DFT results

With TASK, we obtain for the (110) face of tetragonal MnAl4 [No. 87] (4.4 Å film) a density of states N(E) averaged over approximately EF ± 0.2 eV of 0.333 states/eV per atom, a degree of spin polarisation around EF of -18.20 % and a maximum atom-resolved spin moment of 3.556 μB.
With WC, we obtain for the (110) face of tetragonal YZrN2 [No. 123] (9.4 Å film) a calculated VBM–CBM gap of 0.00 eV.